DFT results

## SI$_2$O$_6$ (iodosyl sulfate) [C2/c, #15], N$_\text{O}$ center, Wyckoff position 8f (0.22, 0.49, 0.14)
DD-RSH-CAM results
trap level E$_t$ − E$_v$ (+1/0): 0.75 eV
donor ionization energy (+1/0): 3.19 eV
acceptor ionization energy (0/-1): 2.05 eV
trap depth E$_c$ − E$_t$ (0/-1): 1.90 eV

## Ho$_2$Si$_4$CN$_6$ [P2$_1$/c, #14], C$_\text{N}$ center, 4e site (0.46, 0.71, 0.99)
DD-RSH-CAM results
remark: 4f levels left out
trap level E$_t$ − E$_v$ (+1/0): 0.59 eV
donor ionization energy (+1/0): 4.42 eV
acceptor ionization energy (0/-1): 1.91 eV
trap depth E$_c$ − E$_t$ (0/-1): 3.10 eV